Simulation summary

MACE-MPA-0 (machine-learned potential) run on MgHgZn2O4 [Pm] finished: bulk modulus B = 102 GPa
rev-vdW-DF2 run on CdSnS2 [P4mm] finished: volume per atom = 24.4 Å³ per atom